Simulation summary

| Crystal | Symmetry | System | Theory | Remark | Result |
|---|---|---|---|---|---|
| hcp Fe | - | under biaxial strain of +2.25% in the (10$\bar{1}$0) plane, other dimensions fixed | SevenNet-0 (machine-learned potential) | - | lowest optical phonon at the zone centre (negative if imaginary) 113.8 cm⁻¹ |
| Na2 Nb1 O6 Ta1 | No. 146 | - | SevenNet-0 (machine-learned potential) | - | lowest optical phonon at the zone centre (negative if imaginary) 72.79 cm⁻¹ |
| Mo1 S2 Te2 W1 | No. 187 | at 2 GPa | MACE-MPA-0+D3(BJ) (machine-learned potential) | - | lowest optical phonon at the zone centre (negative if imaginary) 20.49 cm⁻¹ |
| Bi1 O6 Sr2 Ta1 | No. 148 | - | PBEsol | - | lowest optical phonon at the zone centre (negative if imaginary) 46.81 cm⁻¹; mean electronic relative permittivity 5.533; long-wavelength refractive index (mean over directions) 2.352; birefringence (extraordinary less ordinary index) -0.040 |
| WC-type MoN | P-6m2 | - | SevenNet-0 (machine-learned potential) | - | lowest optical phonon at the zone centre (negative if imaginary) 213.7 cm⁻¹ |
| Al1 Fe1 Ni3 Pd3 | No. 115 | - | PET-OMat-S (machine-learned potential) | - | lowest optical phonon at the zone centre (negative if imaginary) 103.1 cm⁻¹ |
| Cu3 In5 Sb1 Sn3 | No. 38 | - | PET-OMat-S (machine-learned potential) | - | lowest optical phonon at the zone centre (negative if imaginary) 16.15 cm⁻¹ |
| InCuSnBi | P3m1 | - | MACE-MPA-0 (machine-learned potential) | - | lowest optical phonon at the zone centre (negative if imaginary) 63.83 cm⁻¹ |
| K3ClI2 | P-3m1 | -2.4% biaxial strain in the (11-20) plane | r²SCAN | - | lowest optical phonon at the zone centre (negative if imaginary) 46.69 cm⁻¹; mean electronic relative permittivity 2.648; long-wavelength refractive index (mean over directions) 1.627 |
| GaAl2AsSb2 | P3m1 | - | PBEsol | - | lowest optical phonon at the zone centre (negative if imaginary) 42.15 cm⁻¹ |
| delafossite CuInO$_{2}$ | No. 166 | +1.6% (11$\bar{2}$0) biaxial strain | PBEsol+D3 | - | lowest optical phonon at the zone centre (negative if imaginary) 112.3 cm⁻¹ |
| ordered AlP$_{0.875}$As$_{0.125}$ | No. 160 | - | PET-OMAD-S (machine-learned potential) | - | lowest optical phonon at the zone centre (negative if imaginary) 44.31 cm⁻¹ |
| B1 In1 N2 | No. 156 | - | PBE | - | lowest optical phonon at the zone centre (negative if imaginary) 137.1 cm⁻¹ |
| Al1 La2 O6 Y1 | No. 156 | - | PBE | - | lowest optical phonon at the zone centre (negative if imaginary) -211.9 cm⁻¹; mean electronic relative permittivity 4.835; long-wavelength refractive index (mean over directions) 2.199; birefringence (extraordinary less ordinary index) -0.064 |
| HgZnS2 | P3m1 | - | LDA | - | lowest optical phonon at the zone centre (negative if imaginary) 38.02 cm⁻¹ |
| ordered Sn$_{0.5}$Ge$_{0.5}$O$_{2}$ | No. 65 | +1% (001) biaxial strain | SevenNet-l3i5 (machine-learned potential) | - | lowest optical phonon at the zone centre (negative if imaginary) 129.0 cm⁻¹ |
| Hg1 N1 Sb1 Ti1 | No. 156 | - | PET-MAD-S 1.6 (machine-learned potential) | doubtful: it relaxed to a cell whose proportions differ from the given one's by over 8% | lowest optical phonon at the zone centre (negative if imaginary) 33.90 cm⁻¹ |
| half-Heusler TiPtGe | - | - | LAK | - | lowest optical phonon at the zone centre (negative if imaginary) 210.1 cm⁻¹ |
| Al1 Cs2 Cu1 I6 | No. 225 | - | r²SCAN | - | lowest optical phonon at the zone centre (negative if imaginary) -52.02 cm⁻¹ |
| Ag1 Cl2 Cu1 | No. 123 | - | PBE | - | lowest optical phonon at the zone centre (negative if imaginary) -97.03 cm⁻¹ |
| Cu3 Nb1 S2 Te2 | No. 35 | - | MACE-MPA-0+D3(BJ) (machine-learned potential) | - | lowest optical phonon at the zone centre (negative if imaginary) 62.74 cm⁻¹ |
| ordered CdS$_{0.5}$Te$_{0.5}$ | No. 156 | under biaxial strain of +4.5% in the (0001) plane, other dimensions fixed | Stillinger-Weber (force field) | - | lowest optical phonon at the zone centre (negative if imaginary) 69.76 cm⁻¹ |
| S2 Si1 | No. 180 | - | PBEsol | - | lowest optical phonon at the zone centre (negative if imaginary) -59.45 cm⁻¹ |
| Co2OS | P-6m2 | at 2.5 GPa | PBEsol | - | lowest optical phonon at the zone centre (negative if imaginary) 158.4 cm⁻¹ |
| Te2 Zr1 | No. 164 | -2% (0001) biaxial strain | LDA | - | lowest optical phonon at the zone centre (negative if imaginary) 103.6 cm⁻¹ |
| Ba1 Hf1 O6 Sr1 Ti1 | No. 25 | - | LDA | - | lowest optical phonon at the zone centre (negative if imaginary) 70.94 cm⁻¹; mean electronic relative permittivity 5.179; long-wavelength refractive index (mean over directions) 2.276 |
| Al3 As1 Ga2 P4 | No. 160 | - | GFN1-xTB (tight binding) | - | lowest optical phonon at the zone centre (negative if imaginary) 44.30 cm⁻¹ |
| BaSnGe2O7 | Imma | - | SevenNet-l3i5+D3(BJ) (machine-learned potential) | - | lowest optical phonon at the zone centre (negative if imaginary) -112.7 cm⁻¹ |
| TiTaRu2 | P4/mmm | at 8 GPa | r²SCAN | - | lowest optical phonon at the zone centre (negative if imaginary) 139.6 cm⁻¹ |
| In1 Sn1 Sr1 | No. 194 | - | vdW-DF-C09 | - | lowest optical phonon at the zone centre (negative if imaginary) 35.54 cm⁻¹ |
| ZnSnO3 | C2/m | - | rigid-ion Morse (force field) | - | lowest optical phonon at the zone centre (negative if imaginary) 96.50 cm⁻¹ |
| Cr1 Na1 S4 W1 | No. 10 | - | MACE-MPA-0 (machine-learned potential) | - | lowest optical phonon at the zone centre (negative if imaginary) -107.2 cm⁻¹ |